Calculated properties

Task: estimate the DFT-r2SCAN result for AuSr6Ba2 (Fm-3m).
Answer: spin polarisation of current 31 %

Q: What does DFT-r2SCAN give for the 197Au Mössbauer spectrum of Sn2Au2Pd (C2/c)?
A: The quadrupole splitting (Au) is 1.09 mm/s, the field gradient Vzz (Au) is 10.1 ×10²¹ V/m² and the field gradient's asymmetry (Au) is 0.36.

Q: What does DFT-r2SCAN give for the 193Ir Mössbauer spectrum of Ti3WIr2 (Cmmm)?
A: The quadrupole splitting (Ir) is 2.69 mm/s, the field gradient Vzz (Ir) is 17.4 ×10²¹ V/m² and the field gradient's asymmetry (Ir) is 0.08.

Q: What does r2SCAN with HSE06 band edges give for a barium-on-lanthanum antisite (BaLa) in PtLa2BaO5 (P4/mbm) (remark: further charges may be stable)?
A: The transition level above valence band (0/-1) is 0.59 eV and the transition level below conduction band (0/-1) is 3.08 eV.

Q: What does G0W0 from PBE give for ilmenite-type TiMgO3 (r2SCAN-optimized structure)?
A: The calculated band gap is 5.68 eV.
Experimentally, it has a band gap of 3.7 eV (298 K).

Task: estimate the DFT-r2SCAN result for L12 ZrPt3 (Pm-3m).
Answer: field gradient Vzz (Pt) -9.64 ×10²¹ V/m² and field gradient's asymmetry (Pt) 0.00

Q: What does DFT-r2SCAN give for AgPt2Y5 (I4/mcm)?
A: The field gradient's asymmetry (Ag) is 0.00.

Task: estimate the r2SCAN+SOC result for ZnCuNiV (P4mm).
Answer: magnetic anisotropy constant -0.060 MJ/m³ and magnetic anisotropy energy -0.018 meV per magnetic atom

Task: estimate the r2SCAN+SOC result for Pd4RhFe5 (P4/mmm).
Answer: magnetic anisotropy constant 0.79 MJ/m³, magnetic anisotropy energy 0.13 meV per magnetic atom, magnetic anisotropy field 1.3 T, magnetic hardness parameter 0.64 and bound on the energy product 483 kJ/m³

Task: estimate the r2SCAN+rVV10 result for PbI2/BiTeCl bilayer.
Answer: interface dipole -0.019 eV

Task: estimate the r2SCAN+rVV10 result for Nb2AuTe4 (P3m1).
Answer: field gradient Vzz (Au) -17.4 ×10²¹ V/m², field gradient's asymmetry (Au) 0.00, quadrupole coupling size (Au) 230 MHz and highest NQR line (Au) 115 MHz

Task: estimate the r2SCAN+SOC result for Pt2Ni2V (C2/m).
Answer: magnetic anisotropy constant 0.45 MJ/m³ and magnetic anisotropy energy 0.060 meV per magnetic atom